DFT results

When monoclinic BaSrCdB$_{2}$O$_{6}$ (space group Cm) is calculated with SCAN+rVV10 (remark: doubtful), the directionally averaged hole effective mass (harmonic mean) is 1.408 mₑ. When CsRb3C4N4 (space group Fmm2) is calculated with r²SCAN (remark: doubtful), the directionally averaged hole effective mass (harmonic mean) is 3.339 mₑ. We ran GGA-PBEsol on monoclinic ordered YTa$_{0.5}$Nb$_{0.5}$O$_{4}$ (space group P2) and found that its directionally averaged hole effective mass (harmonic mean) is 1.759 mₑ, its polycrystalline shear modulus in the Voigt-Reuss-Hill approximation is 72.26 GPa, its Young's modulus (Voigt–Reuss–Hill average) is 188.4 GPa, its highest Gamma-point phonon wavenumber of the calculated cell is 797.5 cm-1, its formation energy referenced to the P2/c phases of YTaO$_{4}$ and YNbO$_{4}$ is 0.153 meV/atom and its Poisson's ratio (Hill) is 0.304. When Cs2SeF2Br2Cl2 (space group Fmmm) is calculated with DFT-LDA, the directionally averaged hole effective mass (harmonic mean) is 2.211 mₑ. We ran HSE on orthorhombic Ca$_{3}$SiF$_{2}$ (space group Cmcm) (remark: doubtful) and found that its directionally averaged hole effective mass (harmonic mean) is 0.466 mₑ. We ran r²SCAN on monoclinic Ba$_{2}$SiS$_{4}$ (space group P2$_{1}$/m) (remark: doubtful) and found that its directionally averaged hole effective mass (harmonic mean) is 0.793 mₑ. When orthorhombic Pb$_{3}$S$_{2}$Se (space group Cmcm) is calculated with OFR2, the directionally averaged hole effective mass (harmonic mean) is 0.301 mₑ. When Ba2TlSbO6 (space group I4/m) is calculated with r²SCAN, the directionally averaged hole effective mass (harmonic mean) is 1.584 mₑ. We ran r²SCAN on monoclinic CsRbLiSb (space group P2$_{1}$/m) (remark: doubtful) and found that its directionally averaged hole effective mass (harmonic mean) is 2.271 mₑ. When orthorhombic BaMgS$_{2}$ (space group Cmcm) is calculated with r²SCAN, the directionally averaged hole effective mass (harmonic mean) is 0.778 mₑ. We ran optB88-vdW on Rb2CaThTe4 (space group P2/m) and found that its directionally averaged hole effective mass (harmonic mean) is 0.550 mₑ. We ran AM05 on triclinic SrHfSe$_{3}$ (space group P$\bar{1}$) (remark: doubtful) and found that its directionally averaged hole effective mass (harmonic mean) is 0.451 mₑ. We ran vdW-DF2 on trigonal RbScSnBr$_{6}$ (space group P312) (remark: doubtful) and found that its directionally averaged hole effective mass (harmonic mean) is 4.342 mₑ. When tetragonal Mg$_{2}$AgGaTe$_{4}$ (space group I$\bar{4}$2m) is calculated with TM, the directionally averaged hole effective mass (harmonic mean) is 0.366 mₑ. We ran DFT-LDA on La2CN2O2 (space group P-3m1) (remark: doubtful) and found that its directionally averaged hole effective mass (harmonic mean) is 1.988 mₑ. When NaK2OCl (space group P4/mbm) is calculated with v2-sregTM (remark: doubtful), the directionally averaged hole effective mass (harmonic mean) is 1.437 mₑ.